First-principles data

DFT (r2SCAN) gives the He_i defect in SnHg2SiP4 in I-4 a single-atom helium binding energy in the host of -0.82 eV, a volume change on inserting one He atom of 4.8 Å³ and a ΔM_tot of the cell on adding one He atom of 0.00 Bohr magnetons.
DFT (r2SCAN) gives the He_i defect in Ru2Ge3 in Pbcn a single-atom helium binding energy in the host of -2.81 eV, a volume change on inserting one He atom of 6.1 Å³ and a ΔM_tot of the cell on adding one He atom of 0.00 Bohr magnetons.
DFT (r2SCAN) gives interstitial He in ScHf3N2 in P-3m1 (remark: in a cell of 24 atoms) a single-atom helium binding energy in the host of -2.27 eV and a volume change on inserting one He atom of 3.2 Å³.
DFT (r2SCAN) predicts that the He_i defect in Zr4N3 in C2/m has a single-atom helium binding energy in the host of -2.79 eV, a volume change on inserting one He atom of 4.8 Å³ and a ΔM_tot of the cell on adding one He atom of 0.00 Bohr magnetons.
DFT (r2SCAN) gives the He_i defect in w-AlN a single-atom helium binding energy in the host of -2.14 eV, a volume change on inserting one He atom of 3.1 Å³ and a ΔM_tot of the cell on adding one He atom of 0.00 Bohr magnetons.
DFT (r2SCAN) predicts that the He_i defect in VTaSi4 in P2 has a single-atom helium binding energy in the host of -4.95 eV, a volume change on inserting one He atom of 8.4 Å³ and a ΔM_tot of the cell on adding one He atom of 0.00 Bohr magnetons.
DFT (r2SCAN) gives the He_i defect in Gd2Si2O7 in P2_1/c a single-atom helium binding energy in the host of -1.10 eV, a volume change on inserting one He atom of 5.9 Å³ and a ΔM_tot of the cell on adding one He atom of 0.00 Bohr magnetons.
DFT (r2SCAN) gives the He_i defect in ScGdO2 in R-3m (remark: in a cell of 24 atoms) a single-atom helium binding energy in the host of -1.35 eV and a volume change on inserting one He atom of 4.1 Å³.
DFT (r2SCAN) predicts that the He_i defect in Co7Ge in Pmm2 has a single-atom helium binding energy in the host of -4.49 eV, a volume change on inserting one He atom of 9.1 Å³ and a ΔM_tot of the cell on adding one He atom of 0.69 Bohr magnetons.
DFT (r2SCAN) gives the He_i defect in Cd5Co2Hf4 in P2/m a single-atom helium binding energy in the host of -1.36 eV, a volume change on inserting one He atom of 5.9 Å³ and a ΔM_tot of the cell on adding one He atom of 0.00 Bohr magnetons.
DFT (r2SCAN) predicts that the He_i defect in CuIrCa in Imma has a single-atom helium binding energy in the host of -2.08 eV, a volume change on inserting one He atom of 6.2 Å³ and a ΔM_tot of the cell on adding one He atom of -0.13 Bohr magnetons.
DFT (r2SCAN) predicts that the He_i defect in orthorhombic CoP has a single-atom helium binding energy in the host of -4.00 eV, a volume change on inserting one He atom of 7.3 Å³ and a ΔM_tot of the cell on adding one He atom of 0.08 Bohr magnetons.
DFT (r2SCAN) predicts that the He_i defect in Ru2Y2Si2C in C2/m (remark: in a cell of 14 atoms) has a single-atom helium binding energy in the host of -2.07 eV and a volume change on inserting one He atom of 5.0 Å³.
DFT (r2SCAN) predicts that interstitial He in Sc4ZnGa3 in Amm2 (remark: in a cell of 16 atoms) has a single-atom helium binding energy in the host of -1.71 eV and a volume change on inserting one He atom of 5.0 Å³.
DFT (r2SCAN) gives the He_i defect in Al7Ta6 in R-3m a single-atom helium binding energy in the host of -3.87 eV, a volume change on inserting one He atom of 9.6 Å³ and a ΔM_tot of the cell on adding one He atom of 0.00 Bohr magnetons.
DFT (r2SCAN) predicts that the He_i defect in Nb5Ba2O9 in P4/mmm has a single-atom helium binding energy in the host of -1.41 eV, a volume change on inserting one He atom of 3.1 Å³ and a ΔM_tot of the cell on adding one He atom of 0.00 Bohr magnetons.
DFT (r2SCAN) gives the He_i defect in Pt2SrO4 in I4_1/a a single-atom helium binding energy in the host of -1.29 eV, a volume change on inserting one He atom of 9.5 Å³ and a ΔM_tot of the cell on adding one He atom of 0.06 Bohr magnetons.
DFT (r2SCAN) gives interstitial He in Y3As2Te in P-3m1 a single-atom helium binding energy in the host of -1.65 eV, a volume change on inserting one He atom of 8.2 Å³ and a ΔM_tot of the cell on adding one He atom of 0.00 Bohr magnetons.
DFT (r2SCAN) predicts that the He_i defect in Sc2AsS in R-3m has a single-atom helium binding energy in the host of -2.23 eV, a volume change on inserting one He atom of 9.1 Å³ and a ΔM_tot of the cell on adding one He atom of 0.00 Bohr magnetons.
DFT (r2SCAN) predicts that the He_i defect in Cu4Si in I4/m has a single-atom helium binding energy in the host of -3.85 eV, a volume change on inserting one He atom of 13.2 Å³ and a ΔM_tot of the cell on adding one He atom of 0.00 Bohr magnetons.
DFT (r2SCAN) predicts that interstitial He in PdAs2O6 in P-31m has a single-atom helium binding energy in the host of -1.15 eV, a volume change on inserting one He atom of 5.2 Å³ and a ΔM_tot of the cell on adding one He atom of 0.00 Bohr magnetons.
DFT (r2SCAN) predicts that the He_i defect in Zr4SiC3 in P6_3/mmc (remark: with the framework broken) has a single-atom helium binding energy in the host of -1.88 eV.
DFT (r2SCAN) gives interstitial He in MgNiSi2O6 in C2/c (remark: in a cell of 20 atoms) a single-atom helium binding energy in the host of -1.00 eV and a volume change on inserting one He atom of 19.5 Å³.
DFT (r2SCAN) gives the He_i defect in SnZrCu2 in P6_3/mmc a single-atom helium binding energy in the host of -2.73 eV, a volume change on inserting one He atom of 7.5 Å³ and a ΔM_tot of the cell on adding one He atom of 0.00 Bohr magnetons.
DFT (r2SCAN) predicts that interstitial He in Nb3Rh in Pm-3n (remark: in a cell of 16 atoms) has a single-atom helium binding energy in the host of -3.66 eV and a volume change on inserting one He atom of 5.3 Å³.
r2SCAN+rVV10 gives the He_i defect in Sn3HgSbP in P2_1/m a single-atom helium binding energy in the host of -0.66 eV, a volume change on inserting one He atom of 11.1 Å³ and a ΔM_tot of the cell on adding one He atom of 0.00 Bohr magnetons.
r2SCAN+rVV10 gives interstitial He in Sc4Bi3Te in Cmmm a single-atom helium binding energy in the host of -1.84 eV, a volume change on inserting one He atom of 10.4 Å³ and a ΔM_tot of the cell on adding one He atom of 0.00 Bohr magnetons.
DFT (r2SCAN) predicts that interstitial He in Ba3Nb16O23 in Cmmm has a single-atom helium binding energy in the host of -1.19 eV, a volume change on inserting one He atom of 3.8 Å³ and a ΔM_tot of the cell on adding one He atom of 0.00 Bohr magnetons.
DFT (r2SCAN) gives interstitial He in RbPrB12 in Fm-3m (remark: 4f moments left out) a single-atom helium binding energy in the host of -1.65 eV, a volume change on inserting one He atom of 4.0 Å³ and a ΔM_tot of the cell on adding one He atom of 0.00 Bohr magnetons.
DFT (r2SCAN) gives the He_i defect in Rh2Y3Si3 in Cmcm (remark: in a cell of 32 atoms) a single-atom helium binding energy in the host of -1.09 eV and a volume change on inserting one He atom of 3.0 Å³.
DFT (r2SCAN) gives the He_i defect in CoLa2CaO6 in R-3 a single-atom helium binding energy in the host of -1.44 eV, a volume change on inserting one He atom of 4.5 Å³ and a ΔM_tot of the cell on adding one He atom of 0.00 Bohr magnetons.
DFT (r2SCAN) predicts that the He_i defect in Hf4N5 in I4/m has a single-atom helium binding energy in the host of -0.82 eV, a volume change on inserting one He atom of 1.3 Å³ and a ΔM_tot of the cell on adding one He atom of 0.00 Bohr magnetons.